Simulation summary

According to transition-state theory on optB88-vdW//r²SCAN+rVV10, tricarbonyl(trimethylenemethane)ruthenium adsorbed on a full inhibitor layer of acetylacetone (enol) (bound by Hacac + OH* → C5H7O2* + H2O; 3.0 per nm²) on hydroxylated m-ZrO2(-111), bridging OH coverage 4.5 nm⁻² (A = 1.33 nm² per cell) (remark: not checked against measurements; with estimated vibrations) has a log10 of the first-order rate constant for molecular desorption in s⁻¹ at 150 °C of 11.4 and a log10 of the first-order rate constant for molecular desorption in s⁻¹ at 250 °C of 12.6.
At the transition-state theory on HSE06-D3(BJ)//r²SCAN+rVV10 level, methylsilane adsorbed on (110)-oriented silicon terminated with one hydrogen per topmost surface atom (A = 1.25 nm² per cell) (remark: not checked against measurements) shows a log10 of the first-order rate constant for molecular desorption in s⁻¹ at 150 °C of 12.4, a log10 of the first-order rate constant for molecular desorption in s⁻¹ at 250 °C of 12.8 and a log10 of the first-order rate constant for molecular desorption in s⁻¹ at 350 °C of 13.1.